Computed values

Within GGA-PBEsol, intermetallic Y2Pd2Pb (P4/mbm) is found to have an electronic DOS in a window of about ±0.4 eV centered on the Fermi energy of 0.540 states/eV per atom.